compound & space group & system & functional & remark & result \\
\hline
beta-silicon nitride & P6$_{3}$/m & C–B complex (CSi–BSi), μ$_{tot}$(q = 0) = 1 μB, μ$_{tot}$(q = -1) = 0 μB, q = -1 in a metastable atomic configuration & DD-r2SCAN & the pair isn't bound at some charges; such values missed their lab check & E$_{rel}$ (q = 0, from the q = -1 geometry) 0.95 eV; S (q = 0, from the q = -1 geometry) 12; 1D effective phonon energy ħΩ, charge 0, 0/-1 CCD 68 meV; E$_{rel}$ (q = -1, from the q = 0 geometry) 1.01 eV; S (q = -1, from the q = 0 geometry) 12; 1D effective phonon energy ħΩ, charge -1, 0/-1 CCD 75 meV \\
platinum silicide (PtSi) & Pnma & free-standing wire, 1.17 nm across and running along [100],, 40 atoms per unit cell, composition Pt$_{20}$Si$_{20}$ & r2SCAN meta-GGA & this method missed its lab check on elements' work functions; partly reconstructed from the ideal cut & work function 4.73 eV \\
hydroxylated monoclinic HfO$_{2}$(001) surface (7.6 bridging OH/nm²) & - & N atom (in C11H24HfN3; bonded to 2 C and Hf, and to Hf of the surface) of reacted HfCp(NMe2)3 (turned into C11H24HfN3 (with H from the slab, on Hf and O)), at a coverage of 0.95/nm² & PBEsol ΔSCF on r2SCAN+rVV10 geometries & not checked against measurements; other products may be lower & core-level shift of N 1s, referenced to N bonded to 2 C and Hf in isolated HfCp(NMe2)3, mean of 3 such atoms 0.39 eV \\
HI* → H* + I* on mixed Al/Rh-terminated RhAl(110), I-precovered at 4.9 per nm² & - & in-plane cell area 1.01 nm² & r2SCAN+rVV10//rev-vdW-DF2 & the same calculation in rev-vdW-DF2 missed its lab check on clean surfaces' barriers; an adsorbed state may be short-lived; a lower path, on which other bonds change too, may exist & E$_{a}$ from the adsorbed reactant 0.40 eV \\
hexagonal lanthanum oxide & - & Fe atom occupying a La lattice site (FeLa) & r2SCAN with HSE06 band edges & such peaks were too low in GaN; this method missed its lab check on levels & PL band maximum ħω_max for radiative capture of a VBM hole in charge state -1 1.79 eV \\
monoclinic HfO$_{2}$(010) sandwiched between Mo(110) electrodes & - & O atom (bonded to 4 Hf at 2.09 to 2.21 Å; 2.6 Å from the defect's centre; 4.0 Å into the monoclinic HfO2(010) from the electrode's outer plane) at interstitial O (1.5 Å outside the electrode's outer plane) in a stack & LAK ΔSCF on r2SCAN geometries & atoms' shifts narrowly missed their lab check; one small model of the interface; the oxide's binding energies are probably too high & O 1s CEBE (zero at E$_{F}$, scale calibrated to one measured line) 531.55 eV \\
an N dangling bond (backed by two Si) with added H near the interface of Si3N4 on Si(001) & - & 3.3 Å into the amorphous Si3N4 from interface 2 & r2SCAN meta-GGA & one site in one model; a lower structure may be missing; not checked against measurements & E$_{bind}$ (isolated H atom reference, E$_{F}$ = E$_{VBM}$(Si), > 0 if bound) 4.22 eV; binding energy referenced to a single H atom in vacuum (Fermi level midway between the Si VBM and CBM, positive for exothermic binding) 3.84 eV; E$_{b}$ vs. free H atom (E$_{F}$ = E$_{C}$ of Si, positive if bound) 3.46 eV \\
diamond cubic Si & Fd-3m & Au on Si's site next to S on Si's site, charge +1, spin 1, about C3v symmetry, nucleus: Si with 3 Si at 2.33 to 2.34 Å and 1 Au at 2.40 Å, 2.4 Å from the atom with the most spin, mean of 3 alike & DD-PBE0 on HSE06 geometries & the ground state is unsure; the isotropic part lacks core polarization & isotropic HFCC of ²⁹Si -42.3 MHz; b(²⁹Si) (A∥ = a + 2b) -13.9 MHz \\
O_i in a-In-Ga-Zn-O (In:Ga:Zn = 10:1:1) & - & at a site where it rests at charge 0 as a peroxide ion, with O bonded to Ga at 1.86 Å, In at 2.40 Å, and O bonded to Zn at 2.19 Å, In at 2.20 Å, In at 2.22 Å & DD-PBE0 & a learned potential made the glass; not checked against measurements, and a related check on crystals missed; a single hole may be bound too weakly; one site in one model; a lower form exists & (1-/2-) defect level below the bottom of the conduction band 1.05 eV; (1-/2-) defect level above the top of the valence band 1.87 eV \\
initially bare Ir(111), after adsorbing 11.8 O per nm² & - & 0.76 nm² cell & r2SCAN+rVV10 & a rebuilt layer, which a real surface needn't reach & q_Ir from Bader analysis before modification, averaged over surface Ir that will bond to 2 added O -0.07 e; Q$_{Bader}$ (mean, after modification) of surface Ir bonded to 2 added O 0.54 e; initial mean bond distance to back-bonded Ir neighbours, intact bonds, for surface Ir that takes up 2 added O 2.699 Å; average length of the unbroken Ir–Ir back bonds after surface modification, for surface Ir atoms with 2 added O attached 2.730 Å \\
Ga_Hf near the a-HfO$_{2}$/a-In$_{3}$GaZn$_{2}$O$_{8}$ interface & - & site in the amorphous HfO$_{2}$ film, 5.8 Å off interface 2, CN = 6 (O) & r2SCAN meta-GGA & one site in one model; involves a charge at which the stack's own anions bond to each other; the same calculation in HSE06 missed its lab check & +1/-1 trap level above the valence band edge of amorphous In$_{3}$GaZn$_{2}$O$_{8}$ 0.43 eV \\
reaction Rh(EtCp)(cod)* → Rh(cyclo[CH2CH2CHCHCH2CHCHCH])(EtCp)* + H* on Rh(211) precovered with 11.2 H per nm² & - & 1.78 nm² cell, cod: 1,5-cyclooctadiene & rev-vdW-DF2 & the barrier may be too high, as the path starts above the reactants' lowest state & breaking C-H bond distance at the TS 1.56 Å; rigid-slab imaginary frequency at the first-order saddle point, given as a positive number 916 cm-1; Bader charge on the adsorbate in the transition state (net) -0.05 e; zero-point vibrational energy correction to the forward reaction barrier -0.20 eV \\
the reaction SiH3Cl* → SiH3* + Cl* on Si-terminated tetragonal WSi2(112) precovered with 4.8 CH3 per nm² & - & 1.24 nm² cell & r2SCAN+rVV10//rev-vdW-DF2 & not checked against measurements & energy change of the surface reaction, each species adsorbed on its own 0.33 eV \\
niobium nitride (NbN) & P$\bar{6}$m2 & Re at an interstitial site (Re$_{\mathrm{i}}$) & r2SCAN meta-GGA & - & Re Bader charge -0.01 e; Re site moment, m(Re) 0 μB; trace of the relaxation volume tensor 25.8 Å3; shortest Re-N interatomic distance 1.83 Å; shortest Re-Nb interatomic distance 2.36 Å \\
a single Au adatom at a close-packed step of fcc Co(100) & - & - & transition-state theory on RPBE & the same calculation in r2SCAN+rVV10 missed its lab check on barriers & rate constant k(25 °C) per path for terrace hops 1.8e+06 s⁻¹; rate constant k(100 °C) per path for terrace hops 2.7e+07 s⁻¹; rate constant k(250 °C) per path for terrace hops 6.1e+08 s⁻¹; rate constant k(400 °C) per path for terrace hops 3.4e+09 s⁻¹ \\
short-circuited IrO$_{2}$(100)/Hf$_{0.5}$Zr$_{0.5}$O$_{2}$(001)/IrO$_{2}$(100) capacitor with a polar Pca2_1 film and O-terminated electrodes & - & 8 cation planes thick, ordered alloy, rutile IrO2 strained to fit the film, abrupt single-domain model, polarization counted from cubic fluorite, with 1 O removed for each outermost cation at its top interface, polarized away from the top interface & LDA on r2SCAN+rVV10 geometries & not checked against measurements; an electrode reconstructed; the reference film became distorted at an interface & top-interface CBO shift from the stoichiometric-interface value -1.07 eV \\
the reactant complex of the gas-phase insertion IrH(CO)4 + SiF2 → Ir(SiHF2)(CO)4 & - & singlet & PW6B95-D3(BJ)//ωB97X-D3(BJ) & not checked against measurements & 298 K enthalpy referenced to the isolated reactants -13.6 kJ/mol \\
CH on Se's site in free-standing monolayer 1T-SnSe2 & - & - & HSE06 hybrid DFT & not checked against measurements & formation energy when neutral (from graphite, H2 gas and solid Se) 3.45 eV \\
elementary step *H$_{2}$O → *OH + *H on Ru(0001) in the presence of 1.9 adsorbed MeCp per nm² & - & in-plane cell area 1.59 nm² & rev-vdW-DF2 & this method missed its lab check on clean surfaces' barriers; any barrier to entering the layer is left out & transition-state energy referenced to the vapour-phase reactant 0.12 eV \\
otherwise H-covered Ge(110) & - & band of the Ge-H stretch of GeH bonded to three Ge (2 modes per cell) beside the reacting site before the step BH3(g) → BH2* + H* (at two bonded surface atoms (bare Ge and bare Ge)), 1.4 nm² cell & rev-vdW-DF2 & not checked against measurements & surface-normal component of the infrared intensity per cell 31 km/mol \\
gaseous Ru(allyl)Br(CO) & - & name: (allyl)bromo(carbonyl)ruthenium & binary-encounter-Bethe (BEB) theory on G0W0 levels//ωB97X-D3(BJ) & not checked against measurements & maximum total ionisation cross section by electron impact 21.3 Å²; electron kinetic energy at the ionisation cross-section peak (E$_{peak}$) 73 eV \\
(101) face of α-cristobalite (SiO$_{2}$) bearing 4.9 single silanols (≡Si–OH) per square nanometre & - & reaction O-Si(OH)(OEt)2* + H2O → O-Si(OH)2(OEt)* + EtOH (co-reactant's ligand exchange; following O-H* + Si(OEt)4 → O-Si(OEt)3* + EtOH and then O-Si(OEt)3* + H2O → O-Si(OH)(OEt)2* + EtOH; the grafted Si is bonded to one O of the surface), in-plane supercell area of 1.63 nm² & transition-state theory on HSE06-D3(BJ)//r2SCAN+rVV10 & r2SCAN+rVV10 missed its lab check on barriers; a higher saddle may lie on the way & log10 of the barrier-crossing rate in s⁻¹ per vacant site from the gas phase at 100 °C and 1 Torr -6.6; log10 of the barrier-crossing rate in s⁻¹ per vacant site from the gas phase at 200 °C and 1 Torr -5.0; log10 of the barrier-crossing rate in s⁻¹ per vacant site from the gas phase at 300 °C and 1 Torr -4.0; log10 of the barrier-crossing rate in s⁻¹ per vacant site from the gas phase at 400 °C and 1 Torr -3.3; log10 k for the surface reaction of the adsorbed reactant (k in s⁻¹, 100 °C) -4.8; log10 k for the surface reaction of the adsorbed reactant (k in s⁻¹, 200 °C) -1.3 \\
non-crystalline Ga-Zn oxide of metal composition Ga:Zn = 1:2 & - & O atom (bonded to 3 Zn; 3.21 Å from the defect) at interstitial H (charge -1; as H on metal; nearest metals Zn at 1.6 Å, Ga at 2.9 Å, Zn at 3.0 Å, Zn at 3.2 Å and Ga at 3.4 Å) & r2SCAN meta-GGA & not checked against measurements; a learned potential made the glass; usually not the lowest form at this charge; without the cell's charged background, about 0.2 eV higher per unit of positive charge; with the core hole its sign may differ & O 1s XPS binding energy shift (initial-state approximation) referenced to the mean of all O sites in the defect-free film -0.57 eV; initial-state chemical shift of the O 1s XPS binding energy from the same atom's defect-free value -0.32 eV \\
c-indium oxide & - & vacancy–Zr complex (VIn–ZrIn), charge -1, spin 1/2, on the In site with 6 O at a mean 2.18 Å and the In site with 6 O at a mean 2.19 Å, about C1 symmetry, nucleus: In with 6 O at 2.14 to 2.20 Å, 4.51 Å from the atom with the most spin & HSE06 hybrid DFT & this charge is never the stable one; the isotropic part lacks core polarization & A(¹¹⁵In) principal value (smallest in magnitude) -19.5 MHz; intermediate-magnitude principal value of the ¹¹⁵In hyperfine tensor -22.7 MHz; A(¹¹⁵In) principal value (largest in magnitude) -22.9 MHz \\
bare Mo(110) substrate & - & ordered monolayer of the alcohol C8H18O (R-OH → RO* + ½ H2, R = octyl), molecules packed at 3.58 per nm², 1 to a cell & r2SCAN+rVV10 on rev-vdW-DF2 geometries & not checked against measurements & reaction energy per molecule relative to the uncoated surface and gas-phase molecules (negative = favorable) -2.41 eV; substrate workfunction (WF) before SAM deposition 4.76 eV \\
an O vacancy in amorphous In-Si oxide (In:Si = 5:1) & - & mean over 11 sites with 2 In + 1 Si around the O site & HSE06 hybrid DFT & a learned potential made the glass; not checked against measurements; the RPA puts such levels lower in energy; leaves out sites that trap nothing; some of its traps are shallow in r2SCAN, and may ionise in a larger cell & (2+/0) defect level below the bottom of the conduction band -0.85 eV; energy of the conduction band minimum relative to the (+2/0) transition level, after any downhill hop at each charge -1.02 eV \\
cubic yttrium oxide & - & N–Hf complex (NO–HfY), charge -1, spin 1/2, on the Y site with 6 O at a mean 2.28 Å, about C1 symmetry, nucleus: N with 1 Hf at 2.03 Å and 3 Y at 2.31 to 2.34 Å, part of the defect, 5.4 Å from the atom with the most spin & r2SCAN on HSE06 geometries & - & net unpaired spin inside the atomic Voronoi polyhedron 0.000 electrons \\
(11$\bar{2}$0) face of 4H-SiC terminated by hydrogen & - & reaction SiH4(g) + H* → SiH3* + H2(g) (exchange with a surface group; the molecule's Si atom gives one of its own H atoms to the leaving group, and takes the surface's) at a surface Si atom, in-plane supercell area of 1.07 nm² & r2SCAN+rVV10 & not checked against measurements; the saddle covers only part of the step & activation energy from the adsorbed state 2.35 eV; energy of the transition state with respect to the infinitely separated reactants 2.16 eV; activation barrier for the reverse reaction, starting from the adsorbed products 1.99 eV; overall barrier for reaction and desorption, taken as the largest uphill energy difference from any earlier to any later state 2.35 eV \\
SiO2 on the polar faces of 4H-SiC & - & O atom (bonded to 2 Si at 1.62 to 1.65 Å with an angle of 122°; 2.3 Å from the defect's centre; 3.0 Å into the amorphous SiO2 from the interface at the Si face (0001) of 4H-SiC) at a Si dangling bond (backed by three O) with added Cl (charge 0; 5.0 Å into the amorphous SiO2 from the interface at the Si face (0001) of 4H-SiC) in a stack & r2SCAN ΔSCF on HSE06 geometries & atoms' shifts narrowly missed their lab check; one small model of the interface & ΔE$_{B}$(O 1s) relative to the same atom in the defect-free system 0.22 eV \\
an N vacancy near the interface of Al2O3 on Al0.25Ga0.75N(0001) & - & 1.5 Å into the Al0.25Ga0.75N from interface 1, the Ga face, (0001), of Al0.25Ga0.75N against Al2O3 & HISS & one site in one model; a metastable level in HSE06; the defect moves or rebonds away from this site; includes a wider rearrangement of the stack; a lower state of another sort isn't counted; an unsure charge correction; the same calculation in HSE06 missed its lab check & Fermi level position above the Al$_{0.25}$Ga$_{0.75}$N VBM where the stable charge state changes between +3 and +2 2.71 eV \\
the aqueous cleavage of the Si-C bond of SiF3-CH2NH2 (a cluster model of a low-k film, as made or after a plasma) by acid hydrolysis with H3O⁺ & - & 3 further explicit waters, etchant at 1 mol/L, associative path & ωB97M-V/SMD//B3LYP-D4 & this method missed its lab check & largest free energy barrier at 25 °C measured from the reactants or any preceding on- or off-pathway minimum 124.5 kJ/mol; log10 of the per-bond transition state theory rate in s⁻¹ at 25 °C in 1 M etchant -9.0; log k$_{2}$ (Eyring, per bond, k$_{2}$ in M⁻¹ s⁻¹, 25 °C, infinite dilution) -2.0 \\
alpha-AlF$_{3}$ (01$\bar{1}$2), 6-fold coordinated site & - & top Al atom (originally bonded to 6 F) carrying 1 Cl (the surface has 1 F fewer), surface area of 1.92 nm² per cell & r2SCAN+rVV10 & - & Bader charge of the Al atom 2.63 e; outward displacement Δz of the aluminum atom 0.00 Å; shortest bond length between the Al atom and the surface 1.83 Å; residual coordination number of the Al atom to the surface 5 \\